According to DD-r2SCAN, the (C_Si + Sb_Si) complex in diamond cubic Si (net spin moment: 0 μB for charge +1, 1 μB for charge 0) (remark: the pair isn't bound at some charges; such values missed their lab check) has a vertical optical ionization energy, electron to the conduction band, initial charge state 0 of 0.75 eV and a classical (Franck-Condon) emission energy for radiative hole capture at charge 0 of 0.40 eV. According to r2SCAN+rVV10, wurtzite ZnO with 4.17% Co on the cation sublattice (0 GPa, Zn₄₆Co₂O₄₈ quasirandom supercell, single configuration) has an effective CN of Zn of 4.0, a mean bond length around Zn of 1.966 Å, an effective CN of Co of 4.0, a mean bond length around Co of 1.970 Å, an effective CN of O of 4.0 and a mean bond length around O of 1.967 Å. According to ωB97X-D3(BJ), the gas-phase ligand exchange Rh(C2H4)2(acac) + Si2H6 → RhH(C2H4)2 + CH3C(O)CHC(CH3)OSiH2SiH3 (acac: acetylacetonate) has a ΔS‡ (298 K, 1 bar, singlet path, vs. separated reactants) of -164.1 J/(mol K) and a ZPVE term in the enthalpy barrier for the singlet channel with respect to infinitely separated reactants of 5.4 kJ mol⁻¹. At the r2SCAN molecular dynamics level, one impact of a neutral 5 eV Cl atom on pristine copper (111) surface (incidence ⊥ surface, two top-layer Cu atoms 0.71 and 1.90 Å off the incident axis, slab T = 0 K, depth from the top host atom (+ below, − above)) (remark: one trajectory, not a mean) shows a nearest-neighbor distance of the projectile at t = 1.3 fs of 3.30 Å, a nearest-neighbor distance of the projectile at t = 11.4 fs of 2.68 Å, a nearest-neighbor distance of the projectile at t = 21 fs of 2.06 Å, a nearest-neighbor distance of the projectile at t = 31.9 fs of 1.60 Å, a nearest-neighbor distance of the projectile at t = 34.1 fs of 1.62 Å and a nearest-neighbor distance of the projectile at t = 53.8 fs of 2.05 Å. According to LDA + Kubo-Greenwood on PBEsol geometries, antisite disorder in Ru2Al3 (I4/mmm) (long-range order parameter 0.75, where 1 is ordered and 0 random, begun with parallel moments, atoms at rest, averaged over directions) (remark: not checked against measurements; the true value may be far higher, owing to localization; relaxed without spin) has a residual resistivity ρ_↑ of the spin channel parallel to the initial magnetic moments of 580 uOhm cm and a spin-resolved residual resistivity for spin opposite to the starting magnetization of 570 uOhm cm. At the HSE06 at r2SCAN's lattice level, Si_Ga in 3C-GaP (charge +1, Td symmetry, local vibrational mode: the only one, 3-fold degenerate) shows a vibrational wavenumber in the harmonic approximation using a cell with 64 sites and a single k point of 471 cm-1. At the DLPNO-CCSD(T)/CBS//B3LYP-D4 plus ωB97M-V/SMD solvation level, the Al-N bond-breaking step in wet etching of AlN (modeled by the Al(OH)₂(H₂O)-NH₂ cluster) by liquid water (hydrolysis pathway, in pure water, 3 extra water molecules treated explicitly) (remark: this method missed its lab check; the metal has fewer neighbors than in many solids, so may react far more easily than its film; the metal may hold too few waters; ωB97M-V's barriers on metals are below measured ones) shows a Gibbs energy of activation at 25 °C taken as the largest increase from the reactants or any preceding minimum of 39.7 kJ mol⁻¹ and a log10 of the per-bond transition state theory rate in s⁻¹ at 25 °C in pure H2O of 5.8. At the r2SCAN ΔSCF on r2SCAN+rVV10 geometries level, a C atom (in C6H18N3Ti; bonded to 3 H and N; one of 6 alike) of the adsorbed product of the step O-H* + Ti(NMe2)4 → O-Ti(NMe2)3* + HNMe2 on OH-terminated bixbyite In₂O₃(111) with a bridging OH density of 3.4 nm⁻² (at a coverage of 0.56/nm²) (remark: its lab check passed, but had no case like this; the product may have lower forms) shows a C 1s binding energy (referenced to the vacuum level of the adsorbate-free surface, calibrated to one measured line) of 289.80 eV.